Simulation summary

When Mn3CoB4 (Pm) is calculated with r2SCAN + SOC, the magnetic anisotropy constant is 0.088 MJ/m³, the magnetic anisotropy energy is 0.0090 meV per magnetic atom, the magnetic anisotropy field is 0.18 T, the magnetic hardness parameter is 0.28 and the bound on the energy product is 149 kJ/m³.